freestanding Hf0.5Zr0.5O2 membrane with (011) faces and 5 cation layers, derived from the polar oIII polymorph (Pca2_1), polar axis c, Hf and Zr in alternate planes, bare; r2SCAN+rVV10 (remark: not checked against measurements; it may have no barrier to the lower form; only metastable); mean cation Bader charge in cation layer 1 (counted from the polarization's positive face) 2.58 e; mean cation Bader charge in cation layer 2 (counted from the polarization's positive face) 2.66 e; mean cation Bader charge in cation layer 3 (counted from the polarization's positive face) 2.65 e; mean cation Bader charge in cation layer 4 (counted from the polarization's positive face) 2.66 e; mean cation Bader charge in cation layer 5 (counted from the polarization's positive face) 2.61 e